aluminium vanadate [I-4m2] by PW91 → computed band gap 0.5 eV
β-silicon nitride, ε<sub>biax</sub> = +2% in the (10-10) plane by HSE06@PBE → computed band gap 5.3 eV [experimental value: unstrained Si3N4 (amorphous): band gap = 5.0 eV (stoichiometric)]